compound, system, method, remark, Δ‡G at 80 °C (greatest increase from the reactants or any preceding local minimum) [kJ/mol], "log₁₀(k_TST/s⁻¹) per bond (80 °C, [etchant] = 1 M)"
breaking of the silicon-silicon bond in Si(OH)3-SiH3 (a molecular model of silicon) by HF under aqueous conditions, "6 further explicit waters, etchant at 1 mol/L, associative path", ωB97M-V/SMD//B3LYP-D4, this method missed its lab check; the change with temperature is unreliable, 82.2, 0.7